r2SCAN+rVV10 predicts that a Br atom (bonded to Ti) of intact adsorbed TiBr4 on Ru(0001)-(2×2) with 0.25 ML of O in hcp sites (adsorption density 0.99 nm⁻²) (remark: partly dissociated, with a bond stretched by over 18%; at best metastable, as a reacted form is lower; a bond of the surface opens) has a d(Br–Ti) of 2.38 angstrom and a perpendicular height above the outermost heavy atom of the adsorbate-free substrate of 3.5 angstrom.

r2SCAN+rVV10 gives a Br atom (in Br4Ti; bonded to Ti, and to 3 Mo of the surface; one of 2 alike) of reacted TiBr4 (split into Br2Ti (on Mo) and 2 × Br (on Mo)) on bare Mo(110) (coverage 0.89 per nm²) (remark: other products may be lower) a d(Br–Ti) of 3.19 angstrom, a closest Br–Mo contact distance to the surface of 2.69 angstrom, a distance from Br to the farthest surface Mo atom bonded to it of 2.72 angstrom and a perpendicular height above the outermost heavy atom of the adsorbate-free substrate of 2.1 angstrom.